Simulation summary

compound  symmetry  system  functional  density of states within about 0.4 eV of the Fermi energy [states/eV per atom]
VCo3Si5  I-4m2  neutral V-on-Co antisite (next to 8 Si), 36-atom cell  HSE06  0.254
MgLaAg  P-62m  -  WC  0.988
PtZn7  Fm-3m  -  PBEsol  0.242
Ag2AsS3  Cm  point defect Te(S) (next to 2 Ag and 2 As), substituted fraction x = 1/15  HSE06  0.097